a mean-field microkinetic model on rev-vdW-DF2 (worse than guessing on published processes) gives thermal ALD, film: CoSi2, starting surface: CoSi2(111), Si-terminated, pulse sequence: CoCl2, SiH2Cl2 (doses: 10 Pa for 2 s then 100 Pa for 10 s, with 5 s purges) (remark: this model missed its lab check; growth from the precursor alone may be false; some by-products' volatility is assumed; saturation is unsure, as dense layers rebuild the surface; self-limited growth, off the film's composition; the amount may depend on the film's assumed reach) a net Co loading per cycle at T = 300 °C of 13 atoms/nm² and a net Si loading per cycle at T = 300 °C of 8.8 atoms/nm². a mean-field microkinetic model on optB88-vdW//rev-vdW-DF2 (worse than guessing on published processes) gives CoSi thermal ALD (Co(acac)2 → Si3H8) on Co/Si-terminated CoSi(100) (doses: 10 Pa for 2 s then 100 Pa for 10 s, with 5 s purges, acac: acetylacetonate) (remark: this model missed its lab check; growth from the precursor alone may be false; the model has no sink for the precursor's carbon, so any that stays limits growth; no growth of CoSi, with solid SiO2 favoured; that may be false, as this functional puts deposition too far uphill) a net Co loading per cycle at T = 200 °C of 0.00 atoms/nm², a net Si loading per cycle at T = 200 °C of 0.00 atoms/nm², a net Co loading per cycle at T = 400 °C of 0.00 atoms/nm² and a net Si loading per cycle at T = 400 °C of 0.00 atoms/nm².